| Compound | Space group | Case | Method | Remark | Result |
|---|---|---|---|---|---|
| YScGaN3 | P3m1, No. 156 | - | PET-OMAD-S+D3(BJ) (machine-learned potential) | - | lowest ω_opt(Γ) (< 0 if imaginary) 107.1 cm^-1 |
| LiGaF4 | P-43m, No. 215 | - | PET-MAD-S 1.6 (machine-learned potential) | - | lowest ω_opt(Γ) (< 0 if imaginary) 138.8 cm^-1 |
| ordered ZnS0.2Se0.6Te0.2 | Imm2, No. 44 | under biaxial strain of -1.6% in the (001) plane | PBE | - | lowest ω_opt(Γ) (< 0 if imaginary) 45.20 cm^-1 |
| cubic tungsten trioxide | - | - | PBEsol | doubtful | lowest ω_opt(Γ) (< 0 if imaginary) -271.2 cm^-1 |
| Ag2PtGa | F-43m, No. 216 | - | SevenNet-0 (machine-learned potential) | - | lowest ω_opt(Γ) (< 0 if imaginary) 76.86 cm^-1 |
| TiNiSi2 | P4/mmm, No. 123 | under biaxial strain of +1.5% in the (001) plane | PBEsol | - | lowest ω_opt(Γ) (< 0 if imaginary) 86.58 cm^-1 |
| zirconium silicate | F-43m, No. 216 | - | RPBE | - | lowest ω_opt(Γ) (< 0 if imaginary) 42.99 cm^-1 |
| Mg2ZnO3 | P-3m1, No. 164 | +1.6% strain applied along the [0001] axis | r2SCAN | - | lowest ω_opt(Γ) (< 0 if imaginary) 135.2 cm^-1; average ε∞ 3.470; long-wavelength index of refraction (isotropic average) 1.863; optical birefringence (extraordinary minus ordinary) -0.007 |
| CuPb3Se2Te2 | Pm, No. 6 | - | SevenNet-0 (machine-learned potential) | - | lowest ω_opt(Γ) (< 0 if imaginary) 23.11 cm^-1 |
| ordered Mg0.5Hg0.5I2 | P-4m2, No. 115 | under biaxial strain of +1.5% in the (001) plane | PBE+D3(BJ) | - | lowest ω_opt(Γ) (< 0 if imaginary) 17.32 cm^-1 |
| Ru4Co3Ni | P4/mmm, No. 123 | - | MACE-MPA-0 (machine-learned potential) | - | lowest ω_opt(Γ) (< 0 if imaginary) 104.6 cm^-1 |
| Li7Au2N3 | R-3m | - | PBE | - | lowest ω_opt(Γ) (< 0 if imaginary) -174.0 cm^-1 |
| indium nitride | - | - | WC | - | lowest ω_opt(Γ) (< 0 if imaginary) 83.28 cm^-1 |
| ordered Sc0.5In0.5N | P-4m2, No. 115 | - | SCAN | - | lowest ω_opt(Γ) (< 0 if imaginary) 217.3 cm^-1 |
| ordered In0.25Ga0.75Se0.75S0.25 | P3m1, No. 156 | (0001) in-plane biaxial strain of +2%, no out-of-plane cell relaxation | PET-OMat-S+D3(BJ) (machine-learned potential) | - | lowest ω_opt(Γ) (< 0 if imaginary) 17.99 cm^-1 |
| Au4Li | R-3m, No. 166 | - | PET-MAD-S 1.6 (machine-learned potential) | - | lowest ω_opt(Γ) (< 0 if imaginary) 24.94 cm^-1 |
| ZrWC | P3m1 | - | r2SCAN | - | lowest ω_opt(Γ) (< 0 if imaginary) 133.7 cm^-1 |
| HfGeSi2O8 | Immm | - | SevenNet-0 (machine-learned potential) | - | lowest ω_opt(Γ) (< 0 if imaginary) 70.07 cm^-1 |
| ordered Hf0.25Zr0.75Si | Pmm2, No. 25 | - | PET-OMAD-S (machine-learned potential) | - | lowest ω_opt(Γ) (< 0 if imaginary) -116.5 cm^-1 |
| ordered Hf0.5Ti0.5NbO4 | Pm, No. 6 | - | SevenNet-0 (machine-learned potential) | - | lowest ω_opt(Γ) (< 0 if imaginary) 63.33 cm^-1 |
| ordered InAs0.5Sb0.5 | P3m1, No. 156 | - | r2SCAN | - | lowest ω_opt(Γ) (< 0 if imaginary) 35.53 cm^-1 |
| Sn3CO8 | C2, No. 5 | - | r2SCAN | - | lowest ω_opt(Γ) (< 0 if imaginary) 66.84 cm^-1 |
| ordered Sn0.5Si0.5O2 | Cmmm, No. 65 | under +4.5% shear between [001] and [010] | PBEsol | - | lowest ω_opt(Γ) (< 0 if imaginary) 134.5 cm^-1; average ε∞ 4.086; long-wavelength index of refraction (isotropic average) 2.021 |
| ordered Na1.5Li1.5Bi | P3m1, No. 156 | - | PBE | - | lowest ω_opt(Γ) (< 0 if imaginary) 32.50 cm^-1 |